We ran HSE06 on r2SCAN geometries on an O atom (bonded to 1 Ga and 3 Zn; 3.94 Å from the defect) at interstitial H (charge +1; as a hydroxyl; nearest metals Zn at 2.5 Å, Ga at 2.5 Å, Zn at 2.6 Å, Zn at 2.9 Å and Zn at 3.1 Å) in a-Ga-Zn-O (cation ratio Ga:Zn = 1:2) (remark: such values missed their lab check; a learned potential made the glass) and found that its quadrupole coupling C_Q of ¹⁷O is 2.55 MHz.
We ran HSE06 on Ca on Ga's site next to a vacancy of O in beta-Ga2O3 (C2/m) (charge 0, spin 1/2, on the O site with 3 Ga at a mean 1.91 Å and the Ga site with 6 O at a mean 2.00 Å, about C1 symmetry, nucleus: O with 3 Ga at 1.85 to 1.97 Å, 1.85 Å from the atom with the most spin) (remark: this charge is never the stable one) and found that its net p spin on the atom (in its PAW sphere) is 0.053 electrons.
When an O atom (bonded to 1 Ga and 2 Zn at 1.86 to 1.94 Å) in amorphous mixed oxide of indium, gallium and zinc in the atomic proportions 2:1:2 (no defects, quench #5) is calculated with r2SCAN with semicore states (remark: such values missed their lab check; a learned potential made the glass), the quadrupole coupling C_Q of ¹⁷O is 4.06 MHz.
We ran HSE06 on near-interface H interstitial in HfSiO₄/Si(001) (0.6 Å into the Si from interface 1, the upper (001) face of Si against HfSiO4, bonded to 1 O at charge +1, bonded to 2 Hf at charge -1) (remark: one site in one model; shallow levels aren't counted; its depth differs with its charge) and found that its stable charge across the gap of Si is 1 e.
When a suspended (112̄0)-oriented film, 0.65 nm in thickness, of molybdenum phosphide MoP (P6̄m2) (4 layers of atoms, upper face decorated with ordered nitrogen adatoms at an areal density of 5.6 nm⁻²) is calculated with PBEsol on rescaled r2SCAN geometries (remark: this method missed its lab check on elements' work functions), the work function (mean of the top and bottom faces) is 4.89 eV.
We ran PBEsol on HSE06 geometries on the Nb_{Hf}-Lu_{Hf} associate in monoclinic HfO₂ (q = -1, S = 1/2, approximately C1 symmetry) and found that its net spin on all the Hf atoms is 0.08 electrons, its net spin on all the Lu atoms is 0.00 electrons, its net spin on all the Nb atoms is 0.68 electrons and its net spin on all the O atoms is 0.24 electrons.
When the reaction Hf(CH3O)(MeCp)(CH3)* → Hf(CH3O)(CH3)* + (MeCp)* on Si-terminated HfSi(210) (axes b < c < a) is calculated with rev-vdW-DF2 (remark: this method puts whole depositions too far uphill), the reaction energy (each species adsorbed separately) is 1.00 eV.
When the band of the Hf-O stretch of O bonded to Hf and three Mg (mixed with the Mg-O stretch of O bonded to Hf and three Mg; one mode per cell) at the reacting site after the step O-H* + Hf(NMe2)4 → O-Hf(NMe2)3* + HNMe2 on hydroxylated MgO(111), with 13.1 bridging OH per nm² (0.9 nm² cell) is calculated with PBEsol (remark: not checked against measurements; the product may have lower forms; rough, from few k-points), the infrared intensity (per cell, summed over both in-plane directions) is 81 km/mol.
We ran RPBE//rev-vdW-DF2 on AlCl₂I adsorbed on η2-CuAl(001) terminated by Al and Cu (axes b < c < a) (remark: the same calculation in rev-vdW-DF2 missed its lab check on binding energies) and found that its harmonic free energy of adsorption at 10 Pa (200 °C) is -0.03 eV, its harmonic free energy of adsorption at 10 Pa (300 °C) is 0.24 eV and its harmonic free energy of adsorption at 10 Pa (400 °C) is 0.51 eV.
We ran transition-state theory on ωB97M-V//r2SCAN+rVV10 on the reaction MeOH → OMe* + H* (dissociative adsorption) on pristine AlN(101̄0) surface (lateral cell area of 0.93 nm²) (remark: r2SCAN+rVV10 missed its lab check on barriers) and found that its log10 of the rate constant of crossing the barrier in s⁻¹ (from the adsorbed state, 100 °C) is 11.8, its log10 of the rate constant of crossing the barrier in s⁻¹ (from the adsorbed state, 200 °C) is 12.0, its log10 of the rate constant of crossing the barrier in s⁻¹ (from the adsorbed state, 300 °C) is 12.1 and its log10 of the rate constant of crossing the barrier in s⁻¹ (from the adsorbed state, 400 °C) is 12.2.
When perovskite SrHfO3 with 1 Ce for Hf in 8 formula units (stress-free, space group P-1) is calculated with r2SCAN+rVV10 (remark: not checked against measurements), the mean bond length of Sr is 2.672 Å, the shortest bond of Sr is 2.462 Å, the effective coordination number of Sr is 7.8, the largest displacement of Sr from its ideal site is 0.20 Å, the mean bond length of Hf is 2.084 Å and the shortest bond of Hf is 2.047 Å.
When polar orthorhombic (Pca21) HfO2 with In on 6.25% of the cation sites and compensating vacancies on 1.56% of the O sites (clamped to the polar phase's (001) plane at -2% biaxial strain, in its own lowest orientation, one quasi-random Hf30In2O63 cell) is calculated with r²SCAN (remark: not checked against measurements), the shortest edge of the pseudocubic cell is 4.939 Å, the middle edge of the pseudocubic cell is 5.143 Å and the longest edge of the pseudocubic cell is 5.270 Å.
When an O atom (bonded to C, and to Mo of the surface) of intact adsorbed Cr(CO)6 on Mo(110) (clean surface) (0.89 nm⁻² coverage) is calculated with PBEsol ΔSCF on r2SCAN+rVV10 geometries (remark: not checked against measurements), the core-level O 1s binding-energy shift (relative to O bonded to C in gaseous Cr(CO)6, after adding the adsorbate-free surface's work function) is -4.44 eV.
When the reactant complex of the gas-phase protolysis NiCl2 + HBr → NiBrCl + HCl (triplet) is calculated with ωB97X-D3(BJ), the H-Cl distance (bond that the reaction forms) is 2.94 Å and the H-Cl Mayer bond order (bond that the reaction forms) is 0.00.
When RuO₄/fluorinated rutile-SnO₂(110) (F_t 4.7 nm⁻², F_br 4.7 nm⁻²) (adsorbed without dissociation, 0.78/nm²) is calculated with r2SCAN+rVV10, the shortest nonbonded distance from adsorbate Ru to surface F is 2.90 Å and the largest change in Ru-O bond length on adsorption is 0.006 Å.
When TaSi2 (P6222) (C40 structure, in shear on (0001) along [01-10], other stresses relaxed) is calculated with PBEsol, the true shear stress (at 1.4% shear strain) is 1.97 GPa, the true shear stress (at 3.5% shear strain) is 4.89 GPa, the true shear stress (at 7% shear strain) is 9.62 GPa, the true shear stress (at 10.5% shear strain) is 14.0 GPa, the true shear stress (at 14% shear strain) is 17.6 GPa and the true shear stress (at 17.5% shear strain) is 20.2 GPa.
When the reaction B-N + HBr → B-Br + H-N of one molecule with one B-N bond in amorphous sp²-BN (one representative bond, d(B–N) = 1.48 Å, forming ∠B–N–B = 105° and 108°, attacked B bound to 3 N, leaving N to 3 B) is calculated with rev-vdW-DF2 on r2SCAN+rVV10 geometries (remark: not checked against measurements; the glass is a bond-switching model), the energy of the molecule beside the bond before it reacts (relative to the free gas and the empty glass) is 0.01 eV.
When RuO(C₆H₆)* dissociation into RuO* and C₆H₆* on Ru(0001) is calculated with harmonic transition-state theory on optB88-vdW//rev-vdW-DF2 (remark: the same calculation in rev-vdW-DF2 missed its lab check on barriers; an adsorbate's ring lies on the surface, and has nearly left its metal), the log10 of the forward rate constant in s⁻¹ (200 °C) is 10.1, the log10 of the forward rate constant in s⁻¹ (300 °C) is 10.6 and the log10 of the forward rate constant in s⁻¹ (400 °C) is 10.9.
We ran harmonic transition-state theory on rev-vdW-DF2 on the surface reaction Mo(NH₂)I₄(ads) → Mo(HI)(NH)I₃(ads) on Mo/N-terminated β-Mo₂N(001) (remark: this method missed its lab check on barriers; close to its periodic image, so may depend on the cell's size; only an estimate, as no saddle converged) and found that its log10 of the forward rate constant in s⁻¹ (200 °C) is -3.0, its log10 of the forward rate constant in s⁻¹ (300 °C) is 0.1 and its log10 of the forward rate constant in s⁻¹ (400 °C) is 2.4.
When an O atom (bonded to 1 In, 1 Ga and 1 Zn; to 1 In, 1 Ga and 2 Zn without the defect; 2.70 Å from the defect) at interstitial H (charge +1; as a hydroxyl; nearest metals Ga at 2.4 Å, Zn at 2.6 Å, In at 2.7 Å, Ga at 3.2 Å and Zn at 3.3 Å) in reduced-density amorphous InGaZnO₄ (ρ = 4.75 g cm⁻³) is calculated with LAK on r2SCAN geometries (remark: such values missed their lab check; a learned potential made the glass; includes a lasting rearrangement of the glass), the quadrupole coupling C_Q of ¹⁷O is 4.48 MHz.
When a single Nb-for-Al substitution 2.1 Å under the mixed Al–Ru termination of RuAl(110) is calculated with r2SCAN+rVV10 on rescaled rev-vdW-DF2 geometries (remark: the same calculation in rev-vdW-DF2 missed its lab check on pure metals; the slab may have a lower magnetic state), the substitution energy (Nb taken from solid Nb, Al returned to solid Al) is -0.29 eV and the segregation energy (from the like site 4.2 Å deep, negative if this site is favored) is -0.06 eV.
When the gas-phase silylation WBr5 + SiH2Cl2 → W(SiHCl2)Br4 + HBr is calculated with transition-state theory with Eckart tunneling on PBE0-D3(BJ)//ωB97X-D3(BJ) (remark: not checked against measurements; strong spin-orbit coupling is left out), the log10 of the rate constant in cm³ molecule⁻¹ s⁻¹ (100 °C, high-pressure limit) is -28.1, the log10 of the rate constant in cm³ molecule⁻¹ s⁻¹ (200 °C, high-pressure limit) is -25.3, the log10 of the rate constant in cm³ molecule⁻¹ s⁻¹ (300 °C, high-pressure limit) is -23.5 and the log10 of the rate constant in cm³ molecule⁻¹ s⁻¹ (400 °C, high-pressure limit) is -22.2.
We ran TASK on a Si vacancy with 2 added H atoms near the HfO₂/Si(001) interface (d = 3.1 Å into Si, interface 1: upper Si(001)/HfO₂) (remark: one site in one model; a metastable level in HSE06; the passivant doesn't stay bonded at the defect; includes a wider rearrangement of the stack; its rebonding leaves an atom further out short of a bond; its depth differs with its charge; the same calculation in HSE06 missed its lab check) and found that its transition level above valence band of Si (+4/+3) is 0.26 eV.
When gaseous As(SH) (name: (sulfanyl)arsenic) is calculated with G0W0@ωB97X-D3(BJ)//ωB97X-D3(BJ) (remark: not checked against measurements), the binding energy of occupied level 1 (counted from the highest, with levels of like energy grouped) is 8.3 eV, the binding energy of occupied level 2 (counted from the highest, with levels of like energy grouped) is 9.3 eV, the binding energy of occupied level 3 (counted from the highest, with levels of like energy grouped) is 10.3 eV, the binding energy of occupied level 4 (counted from the highest, with levels of like energy grouped) is 11.2 eV, the binding energy of occupied level 5 (counted from the highest, with levels of like energy grouped) is 11.7 eV and the binding energy of occupied level 6 (counted from the highest, with levels of like energy grouped) is 14.0 eV.
We ran r²SCAN on B bound to the Al vacancy in Mo-Al compound Mo₃Al (Pm3̄n) (B coordinated by 12 Mo) and found that its shortest B-Mo distance is 2.70 Å and its distance of B from the nearest ideal Al site (a vacated one) is 0.00 Å.
We ran r2SCAN+rVV10 on the band of the bend of OH bonded to two Al (mixed with the rock of CH3 bonded to Si; the 3rd highest in wavenumber of 3 such; 3 modes per cell) at the reacting site before the step O-SiMe3* + AlMe3 → O-AlMe2* + SiMe4 (earlier: SiMe3(NMe2) binds at O-H and loses NMe2 as HNMe2) on OH-terminated α-Al₂O₃(0001) with 15.3 bridging OH nm⁻² (A_cell = 1.4 nm²) (remark: not checked against measurements) and found that its infrared intensity (per cell, field normal to the surface) is 22 km/mol.
We ran LAK on r2SCAN geometries on a Zn atom (bonded to 4 O; to 5 O without the defect; 2.66 Å from the defect) at an O vacancy with one H 4.0 Å away (charge -1; as H on metal; the missing O was bonded to 2 In and 2 Zn; the metals nearest to the vacant site are In at 1.3 Å, In at 1.7 Å, In at 2.8 Å, Zn at 3.8 Å and Ga at 3.8 Å) in amorphous mixed oxide of indium, gallium and zinc in the atomic proportions 3:1:2 (remark: such values missed their lab check; a learned potential made the glass; metals trap two of the electrons, and in HSE06 such forms are almost never as stable as charge +1) and found that its quadrupole coupling C_Q of ⁶⁷Zn is -14.8 MHz.
When further H atom added to Rh(211) with an existing H coverage of 10.1 atoms nm⁻² (lateral cell area: 1.78 nm²) is calculated with RPBE//rev-vdW-DF2 (remark: the same calculation in rev-vdW-DF2 missed its lab check on clean surfaces; the clean surface's cell may differ in width), the change in adsorption energy from the clean surface (positive if weaker) is 0.18 eV.
When wz-AlN:Zn,Ti with 8.33% Zn and 8.33% Ti as percentages of all cation sites (+1% biaxially strained (0001) film, disorder represented by a single Al₄₀Zn₄Ti₄N₄₈ SQS, concerted polarization flip through the flat-layered hexagonal structure) is calculated with r²SCAN (remark: the same calculation in r2SCAN+rVV10 missed its lab check; real films switch at far lower fields), the intrinsic coercive field from the path's steepest slope (forward) is 28.0 MV/cm and the intrinsic coercive field from the path's steepest slope (backward) is 27.2 MV/cm.
When a single cobalt adatom on Cu(111) whose surface layer is a quarter Zr is calculated with PBEsol (remark: not checked against measurements; the adatom is metastable, as it's lower once it enters or rearranges the surface; functionals disagree on its spin; the added element's arrangement is assumed), the hopping diffusion barrier in the easiest direction is 0.375 eV and the barrier for exchange with a surface atom is 0.693 eV.
We ran DD-r2SCAN on the Cᵢ defect in bixbyite Y₂O₃ (lowest-energy state along the hop path) (remark: a rival form or path lies close; not checked against measurements) and found that its relaxation volume (charge -2, Fermi level at the valence band top) is 12.1 Å³ and its relaxation volume (charge -2, Fermi level at the conduction band bottom) is 2.7 Å³.
We ran TASK on a Ga vacancy with added 3 H near the interface of amorphous Al2O3 on amorphous InGaZnO4 (2.2 Å into the amorphous InGaZnO4 from interface 1) (remark: one site in one model; a metastable level in HSE06; the glass itself may hold the carrier; includes a wider rearrangement of the stack; the same calculation in HSE06 missed its lab check) and found that its transition level above valence band of amorphous InGaZnO4 (+2/+1) is 0.58 eV.